* a bilayer of α-In2Se3 (fourfold side down) on α-In2Se3 (fourfold side up) in AcBbA AbBcA stacking, at +2% biaxial strain, sites lettered from the bottom, anions in capitals: r2SCAN+rVV10 (remark: not checked against measurements; a layer's own planes slip at some shifts, so it may keep its form only by symmetry) energy relative to AcBbA BcCaB stacking 101.30 meV per unit cell, interlayer spacing between the facing atomic planes 3.933 Å
* bilayer of α-In2Se3-type In2S3 (fourfold side down) on α-In2Se3-type In2S3 (fourfold side up) midway between AcBbA BcCaB and AcBbA CaAbC stacking, stacking order: bottom → top, anions: uppercase: rev-vdW-DF2 (remark: not checked against measurements; a layer's own planes slip at some shifts, so it may keep its form only by symmetry; sensitive to the choice of valence shells) energy relative to AcBbA BcCaB stacking 20.11 meV per unit cell, interlayer spacing between the facing atomic planes 3.119 Å